Computed values

Nb3W2Mo2 (R-3m, rhombohedral) / DFT-r2SCAN / mean net atomic charge of Nb from Bader analysis 0.55 e / mean net atomic charge of W from Bader analysis -0.54 e / mean net atomic charge of Mo from Bader analysis -0.28 e
Ag2HgGeSe3S (Cm, monoclinic) / r2SCAN+rVV10 / mean net atomic charge of Ag from Bader analysis 0.36 e / mean net atomic charge of Hg from Bader analysis 0.47 e / mean net atomic charge of Ge from Bader analysis 1.12 e / mean net atomic charge of Se from Bader analysis -0.52 e / mean net atomic charge of S from Bader analysis -0.74 e
Sc2ZrFe4Si4 (Immm, orthorhombic) / DFT-r2SCAN / mean net atomic charge of Sc from Bader analysis 1.52 e / mean net atomic charge of Zr from Bader analysis 1.62 e / mean net atomic charge of Fe from Bader analysis -0.19 e / mean net atomic charge of Si from Bader analysis -0.97 e
Mg2CoNiGe2 (Ibam, orthorhombic) / DFT-r2SCAN / mean net atomic charge of Mg from Bader analysis 1.60 e / mean net atomic charge of Co from Bader analysis -0.40 e / mean net atomic charge of Ni from Bader analysis -0.50 e / mean net atomic charge of Ge from Bader analysis -1.15 e